| Formula | Symmetry | Case | Method | Result |
|---|---|---|---|---|
| corundum (Al2O3) | - | Ga_Al, neutral | GGA-PBEsol | distance from Ga to O (the 3 nearest O) 1.90 Å; stretching force constant between Ga and O (the 3 nearest O) 8.3 eV/Å²; distance from Ga to O (the 4th to 6th nearest O) 2.06 Å; stretching force constant between Ga and O (the 4th to 6th nearest O) 1.9 eV/Å² |
| wurtzite ZnO | P63mc | Ga on Zn's site, charge +1 | GGA-PBEsol | distance from Ga to O (the 4 nearest O) 1.88 Å; stretching force constant between Ga and O (the 4 nearest O) 9.8 eV/Å² |
| cassiterite (SnO2) | - | Ga_Sn, charge -1 | r²SCAN | distance from Ga to O (the 4 nearest O) 2.02 Å; stretching force constant between Ga and O (the 4 nearest O) 2.8 eV/Å²; distance from Ga to O (the 5th to 6th nearest O) 2.02 Å; stretching force constant between Ga and O (the 5th to 6th nearest O) 2.3 eV/Å² |
| wurtzite BeO | P63mc | Ga on Be's site, charge +1 | HSE | distance from Ga to O (the 3 nearest O) 1.80 Å; stretching force constant between Ga and O (the 3 nearest O) 17.7 eV/Å²; distance from Ga to O (the 4th nearest O) 1.81 Å; stretching force constant between Ga and O (the 4th nearest O) 15.8 eV/Å² |